DFT-HSE06 run on Al4Ru5Ti (space group P4/mmm) (remark: doubtful: it includes the strain energy of another functional's geometry) finished: heat of formation = -0.90 eV/atom